Simulation summary

Q: What does LDA give for Bi₂S₂Se in No. 166?
A: The theoretical band-gap energy is 0.36 eV.

Task: estimate the HSE06 result for Os₇Ru₂As₆ in No. 146.
Answer: theoretical band-gap energy 0.00 eV

Experiment gives ZrO2 (phase not stated) a band gap of 5.8 eV (gate oxide).
Task: estimate the r2SCAN result for zirconia (ZrO₂) in No. 60.
Answer: theoretical band-gap energy 4.86 eV

Task: estimate the HSE06 result for Sc₆Cu₅Zn(0 1 0) in No. 65 (20.5 Å film).
Answer: theoretical band-gap energy 0.00 eV

Q: What does LDA give for SrHN(0 0 1) in No. 63 (8.1 Å film)?
A: The theoretical band-gap energy is 1.13 eV.

Task: estimate the PBEsol result for BaRuIrGe₂(1 0 0) in No. 119 (4.3 Å film).
Answer: theoretical band-gap energy 0.00 eV

Q: What does r2SCAN give for MnSn₄Te₅(1 1 0) in No. 79 (13.8 Å film) (remark: not the ground state)?
A: The theoretical band-gap energy is 0.60 eV.

Task: estimate the LDA result for TaMoReS₆ in No. 8.
Answer: theoretical band-gap energy 0.60 eV